Within r2SCAN, an O atom (neighbours Zn at 1.92 Å (which has 4 O), Zn at 1.99 Å (4 O), In at 2.03 Å (4 O), Zn at 2.32 Å (4 O); 3.57 Å from the defect) at an O vacancy holding one H (charge 0; as H on metal; the missing O was bonded to 2 In and 2 Zn; nearest metals In at 1.8 Å, In at 2.2 Å, Zn at 2.3 Å, Zn at 2.5 Å and Ga at 4.0 Å) in amorphous InGaZnO4 of low density (5.24 g/cm³) (remark: not checked against measurements; a learned potential made the glass; this form is never the stable one in HSE06) is found to have a ¹⁷O Fermi contact term of -47.7 MHz, a smallest-magnitude principal value of the ¹⁷O hyperfine tensor of -37.5 MHz, an intermediate-magnitude principal value of the ¹⁷O hyperfine tensor of -37.5 MHz and a ¹⁷O hyperfine tensor eigenvalue of greatest magnitude of -68.0 MHz.